Calculations on the gas-phase dissociation Nb(tBu)F4⁺ → NbF4 + tBu⁺ with ωB97M-V//ωB97X-D3(BJ) (remark: not checked against measurements; the ion is at best metastable) yield a dissociation energy at 0 K of -0.12 eV.
With r²SCAN+rVV10, we obtain for the band of the C-H stretch of CH2 bonded to C and three Ru (the lower in wavenumber of 2 such; one mode per cell) at the reacting site after the step ZnEt* → Zn* + Et* (earlier: ZnEt2 dissociates at its bond to Et) on pristine Ru(0001) slab (lateral cell size 1.0 nm²) (remark: not checked against measurements; the product may have lower forms) an infrared intensity (per cell, field normal to the surface) of 1.5 km/mol.
With r²SCAN molecular dynamics, we obtain for the aluminum recoil atom in aluminium antimonide (space group No. 216) (T = 0 K, N = 144 atoms, CN = 4 (Sb), PKA direction [-1 1 0.2], 43° off the PKA→Sb bond vector, impact parameter b = 0.6 Å to Al 4.3 Å ahead) a farthest excursion of the struck atom (after a recoil of 6.91 eV) of 3.34 Å, a farthest excursion of the struck atom (after a recoil of 8.29 eV) of 4.14 Å, a farthest excursion of the struck atom (after a recoil of 9.09 eV) of 5.69 Å and a farthest excursion of the struck atom (after a recoil of 9.95 eV) of 5.88 Å.
With LAK on r²SCAN geometries, we obtain for a Ga atom (bonded to 4 O; 3.81 Å from the defect) at an O vacancy (charge 0; the missing O was bonded to 2 In, 1 Ga and 1 Zn; nearest metals Zn at 1.5 Å, Ga at 1.7 Å, In at 2.2 Å, In at 2.7 Å and In at 3.2 Å) in amorphous InGaZnO_x (In/Ga/Zn molar ratio 3/2/1) (remark: such values missed their lab check; a learned potential made the glass; the sign means little, as η is near 1) a quadrupole coupling C_Q of ⁷¹Ga of -16.8 MHz.
Calculations on MoCp(CO)2(NO) adsorbed on Mo(110) precovered with 4.6 O per nm² (1.75 nm² cell) with rev-vdW-DF2 (remark: this method missed its lab check on clean surfaces) yield an adsorption energy (negative if bound) of -6.00 eV.
With r2SCAN meta-GGA, we obtain for a defect pair of aluminum on the silicon site and phosphorus on the silicon site in sinoite (disilicon dinitride oxide) (most favourable atomic arrangement for each defect charge) (remark: the pair may not be bound; not checked against measurements) a lowest principal value of the elastic dipole (positive if it expands the crystal) (charge -2, Fermi level at the valence band top) of 7.2 eV, a middle principal value of the elastic dipole (positive if it expands the crystal) (charge -2, Fermi level at the valence band top) of 15.7 eV and a highest principal value of the elastic dipole (positive if it expands the crystal) (charge -2, Fermi level at the valence band top) of 21.7 eV.
With r²SCAN+rVV10, we obtain for the reaction Si-H* + Al(NMe2)3 → Si-Al(NMe2)2* + HNMe2 (ligand exchange on a hydrogen-ended surface) on Si(100)-(2×1):H (one H per dimer atom) (periodic cell with a 1.18 nm² cross section) a H-N distance at the transition state (a bond that the reaction forms) of 1.28 Å, a Al-Si distance at the transition state (a bond that the reaction forms) of 3.51 Å, a Si-H distance at the transition state (a bond that the reaction breaks) of 1.89 Å, a Al-N distance at the transition state (a bond that the reaction breaks) of 1.86 Å and a lower bound on the transition state's imaginary frequency of 877 cm-1.
Calculations on Co substituting for Sc at the Σ11 (113)[1-10] symmetric tilt grain boundary in L12 Al3Sc (1.81 solute atoms per nm²) with DFT-LDA (remark: the functionals differ on the solute's moment) yield a magnetic moment of the Co solute of 0.00 μB.
Calculations on a Zn atom (bonded to 4 O; 3.67 Å from the defect) at an O vacancy with one H 3.7 Å away (charge +1; as H on metal; the missing O was bonded to 3 In and 2 Zn; the metals nearest to the vacant site are Zn at 2.2 Å, In at 2.2 Å, In at 2.3 Å, In at 2.5 Å and Zn at 2.5 Å) in amorphous InGaZnO_x (In/Ga/Zn molar ratio 2/1/3) with r2SCAN meta-GGA (remark: such values missed their lab check; a learned potential made the glass) yield a quadrupole coupling C_Q of ⁶⁷Zn of 25.9 MHz and a field-gradient asymmetry η of 0.48.
With rev-vdW-DF2, we obtain for a single C atom adsorbed on monolayer 1T-ZrS$_2$ (remark: not checked against measurements; the adatom is metastable, as it's lower once it enters or rearranges the surface) an adsorption energy from the free atom (negative if bound) of -4.219 eV.
Calculations on an O atom (bonded to 1 In and 3 Zn; 3.59 Å from the defect) at interstitial H (charge +1; as a hydroxyl; nearest metals Zn at 2.5 Å, Zn at 2.5 Å, In at 2.7 Å, In at 3.0 Å and In at 3.0 Å) in a-InZnO (In:Zn = 1:1) with LAK on r²SCAN geometries (remark: such values missed their lab check; a learned potential made the glass) yield a quadrupole coupling C_Q of ¹⁷O of 2.14 MHz.
Calculations on a Zn atom (bonded to 4 O; 3.96 Å from the defect) at an O vacancy holding two H (charge +2; as one H on metal and a hydroxyl; the missing O was bonded to 1 Ga and 3 Zn; nearest metals Ga at 1.8 Å, Zn at 1.9 Å, Zn at 2.5 Å, Ga at 3.2 Å and Zn at 3.2 Å) in a-GaZnO (Ga:Zn = 1:5) with LAK on r²SCAN geometries (remark: such values missed their lab check; a learned potential made the glass) yield a quadrupole coupling C_Q of ⁶⁷Zn of 22.4 MHz.
With G0W0@ωB97X-D3(BJ)//ωB97X-D3(BJ), we obtain for gaseous AcOH (name: acetic acid) a binding energy of occupied level 1 (counted from the highest, with levels of like energy grouped) of 11.0 eV, a binding energy of occupied level 2 (counted from the highest, with levels of like energy grouped) of 12.3 eV, a binding energy of occupied level 3 (counted from the highest, with levels of like energy grouped) of 14.3 eV, a binding energy of occupied level 4 (counted from the highest, with levels of like energy grouped) of 14.5 eV, a binding energy of occupied level 5 (counted from the highest, with levels of like energy grouped) of 14.9 eV and a binding energy of occupied level 6 (counted from the highest, with levels of like energy grouped) of 16.5 eV.
Calculations on an orthorhombic (Pca2_1) Hf$_{0.5}$Zr$_{0.5}$O$_2$(001) ferroelectric capacitor with Au(110) electrodes at zero bias (ferroelectric: ordered alloy, 8 cation layers, single domain, electrodes: FCC Au strained to the ferroelectric, interfaces: abrupt, polarization reference: cubic fluorite) with r²SCAN+rVV10 (remark: not checked against measurements; the electrode is strained by up to 6.0%; an electrode reconstructed) yield an out-of-plane zero-field polarization of the structure in the film's middle (counted from cubic fluorite) of 55.6 μC/cm², an electric displacement field in the film's middle of 55.9 μC/cm² and an out-of-plane strain in the film's middle (relative to the bulk at the same in-plane lattice) of -0.4 %.
With RPBE//rev-vdW-DF2, we obtain for CH$_3$CHNH(a) → CH$_3$CNH(a) + H(a) on the Pt(111) facet (remark: not checked against measurements) a reaction energy (each species adsorbed separately) of -0.50 eV.
Calculations on one triplet O2 molecule in TiO$_2$ in non-crystalline form (at the minimum-energy site of one simulation cell, centre 2.49 Å from the closest atom of the guest-free glass, closest contact O···O = 2.69 Å) with rev-vdW-DF2 on r²SCAN+rVV10 geometries (remark: not checked against measurements; a learned potential made the glass; the search can miss sites where the gas takes an electron or reacts) yield a solution energy (from the free gas, negative if bound) of 0.22 eV.
Calculations on dissolved Sb in MoSi2 (space group I4/mmm) (rich limits set by the pure elements or spontaneous vacancies, ignoring other compounds) with PBEsol on r²SCAN geometries (remark: the same calculation in r2SCAN missed its lab check; may not be converged with the cell's size; this route is in doubt) yield an equilibrium activation energy of diffusion by Si vacancies, from its most stable site (Mo-rich) of 1.77 eV and an equilibrium activation energy of diffusion by Si vacancies, from its most stable site (Si-rich) of 2.67 eV.
Calculations on Y on Sn's site in rutile SnO2 (space group P42/mnm) (net spin 2 μB at charge +1 and 1 μB at charge 0) with HISS yield a mass-weighted displacement ΔQ between the charge states (+1/0) of 3.66 amu^½ Å and a largest displacement of an atom between the charge states (+1/0) of 0.20 Å.
With r²SCAN+rVV10, we obtain for the etch step (*N)SiF3 + HCl(g) → *NH + SiClF3(g) (HCl breaking the last Si-N back bond; once the site has reacted with 2 HF; the site also has a dative bond to *NH2) on β-Si$_3$N$_4$(10$\bar{1}$0) with surface group densities of 4.5 nm⁻² for NH$_2$ and 4.5 nm⁻² for NH (periodic slab with a lateral area of 1.32 nm²) (remark: a lower adsorbed state, with the proton already passed, may exist) a zero-point correction to the adsorption energy before reaction of 0.05 eV.
With HSE06 on r²SCAN geometries, we obtain for a Zn atom (bonded to 5 O; 3.91 Å from the defect) at an O vacancy (charge 0; the missing O was bonded to 1 In and 3 Zn; nearest metals Zn at 1.9 Å, In at 2.2 Å, Zn at 2.3 Å, Zn at 2.3 Å and In at 3.3 Å) in a-InZnO (In:Zn = 2:1) (remark: such values missed their lab check; a learned potential made the glass; includes a lasting rearrangement of the glass) a quadrupole coupling C_Q of ⁶⁷Zn of -23.3 MHz.
With DFT (PBEsol), we obtain for the band of the O-H stretch of OH bonded to Si (one mode per cell) at the reacting site before the step Hf-O-H* + ZrCl4 → Hf-O-ZrCl3* + HCl (earlier: HfCl4 binds at O-H and loses Cl as HCl, then H2O replaces the grafted group's Cl with OH, releasing HCl (three times)) on hydroxylated α-cristobalite SiO$_2$(101) (single silanols, 4.9 OH/nm²) (lateral cell size 1.6 nm²) (remark: not checked against measurements; rough, from few k-points) an infrared intensity (per cell, summed over both in-plane directions) of 200 km/mol.
Calculations on an O atom (bonded to 1 In and 2 Ga; to 2 In and 2 Ga without the defect; 2.90 Å from the defect) at an O vacancy (charge +2; the missing O was bonded to 2 In and 1 Ga; nearest metals In at 2.2 Å, In at 2.2 Å, Ga at 2.9 Å, In at 3.1 Å and Ga at 3.2 Å) in a-InGaO (In:Ga = 2:1) with r2SCAN meta-GGA (remark: not checked against measurements; a learned potential made the glass; without the cell's charged background, about 0.2 eV higher per unit of positive charge; with the core hole its sign may differ) yield an initial-state O 1s binding-energy shift (relative to its element's mean in the defect-free film) of 0.51 eV and an initial-state O 1s binding-energy shift (relative to the same atom without the defect) of 0.11 eV.
With PBE0-D3(BJ)//ωB97X-D3(BJ) (ωB97X-V for some structures), we obtain for the product complex of the vapor-phase ligand redistribution WOF$_4$ + In(CH$_3$)$_3$ → WO(CH$_3$)F$_3$ + In(CH$_3$)$_2$F (calculated as a singlet) (remark: not checked against measurements) an enthalpy at 298 K relative to the separated reactants of -111.4 kJ/mol.
Calculations on a C atom (in CH3Al; bonded to 3 H and Al) of the adsorbed product of the step AlMe2* → AlMe* + Me* (earlier: AlMe3 monomer dissociates at its bond to Me) on bare Rh(111) (coverage 1.01 per nm²) with r²SCAN+rVV10 (remark: the product may have lower forms) yield a bond length C-H of 1.09 Å, a bond length C-Al of 1.95 Å and a height above the adsorbate-free surface's top heavy atom of 3.9 Å.
Calculations on dissociation of adsorbed Ni(CH$_2$CHCH$_2$)$_2$ into adsorbed Ni(CH$_2$CHCH$_2$)(CH$_2$CCH$_2$) and adsorbed H on Ni-terminated δ-Ni$_2$Si(100), axes ordered b < a < c, at a N(CH$_3$)$_2$ precoverage of 2.9 nm⁻² (simulation cell of 1.05 nm² in the surface plane) with r²SCAN+rVV10//rev-vdW-DF2 (remark: the same calculation in rev-vdW-DF2 missed its lab check on clean surfaces' barriers; the layer rearranges into a higher form than its reference, and a lower one may exist; an adsorbed state may be short-lived) yield an activation barrier from the adsorbed reactant of 0.75 eV.
Calculations on the dissociation of adsorbed SiH$_2$Cl$_2$ into adsorbed SiH$_2$Cl and Cl on O-covered, Si-terminated tetragonal WSi$_2$(112) (12.9 O nm⁻²) (simulation cell of 1.24 nm² in the surface plane) with harmonic transition-state theory on rev-vdW-DF2 (remark: this method missed its lab check on clean surfaces' barriers; the surface itself rearranges; the barrier may be too high, as the path starts above the reactants' lowest state; the layer rearranges into a higher form than its reference, and a lower one may exist; may include a further rebuilding of the surface) yield a log10 of the forward rate constant in s⁻¹ (200 °C) of -15.6, a log10 of the forward rate constant in s⁻¹ (300 °C) of -10.8, a log10 of the forward rate constant in s⁻¹ (400 °C) of -7.4 and a log10 of the backward rate constant in s⁻¹ (300 °C, per site at unit coverages) of -12.6.
With HSE06 hybrid DFT, we obtain for interstitial O near the Al$_2$SiO$_5$/GaN(0001) interface (5.4 Å into the GaN from interface 2, the N face, (000-1), of GaN against Al2SiO5, bonded to 4 Ga at charge +2, bonded to 3 Ga at charge -2) (remark: one site in one model; includes a wider rearrangement of the stack; the defect moves or rebonds away from this site; this method missed its lab check; includes rebonding) a vertical level above valence band of GaN (charge +1 to 0) of 2.81 eV, a relaxation energy after the vertical transition (charge +1 to 0) of 1.22 eV, a vertical level above valence band of GaN (charge 0 to +1) of -0.10 eV, a relaxation energy after the vertical transition (charge 0 to +1) of 1.69 eV and a mass-weighted displacement ΔQ between the charge states (+1/0) of 11.3 amu^½ Å.
With r²SCAN-D4/SMD//B3LYP-D4 with no outer waters, we obtain for the aqueous conversion of [Co(C2O4)2(H2O)2]⁻ (octahedral, singlet, ligand bound by 4 carboxyl O) to [Co(C2O4)2(H2O)2]⁻ (octahedral, quintet, ligand bound by 4 carboxyl O) (ligand, in any protonation state: oxalate) (remark: not checked against measurements) a standard Gibbs energy change at 25 °C of 52.2 kJ/mol.
Calculations on the step SiHCl$_3$* → SiHCl$_2$* + Cl* on Cp-precovered NiSi(111) (Ni/Si termination, 1.9 Cp nm⁻²) (simulation cell of 1.54 nm² in the surface plane) with optB88-vdW//rev-vdW-DF2 (remark: not checked against measurements) yield a reaction energy (each species adsorbed separately) of -1.53 eV.
With r²SCAN+rVV10, we obtain for Zr at the CSL interface of Mo(110) with two graphene layers (solute coverage of one atom per 1.12 nm², surface unit cells matched 16:22, relative rotation 6.2°, -0.1% and -2.6% strain on graphene) (remark: the same calculation in r2SCAN missed its lab check; an idealized interface, with no sites tried inside the graphene) a Rice-Wang change in the work of separation per solute atom (negative if embrittling) (solute on the Mo fracture surface) of 0.67 eV and a change in the work of separation per area (solute on the Mo fracture surface) of 0.10 J/m².
Calculations on a defect pair of magnesium on the boron site and an interstitial hydrogen atom in zinc-blende boron nitride (charge -2, Cs symmetry, local vibrational mode: the highest of 3, mainly a stretch of B-H) with PBEsol at r²SCAN's lattice (remark: rough, as the stretch pulls hard on its neighbours) yield a harmonic wavenumber of 2615 cm-1.
With PBEsol on rescaled r²SCAN geometries (VASP), we obtain for H_i at the (0001) triple Shockley SF (5,3) in carborundum (space group No. 186) (4H polytype, Zhdanov notation read towards the Si face, charge state +1) (remark: not checked against measurements; a relaxation didn't converge; uncertain by about 0.01 eV from the potential step across the fault) a segregation energy (on the lowest site near the fault's middle, negative if bound, from the side of the polar fault on which the guest's energy is lower) of 0.067 eV.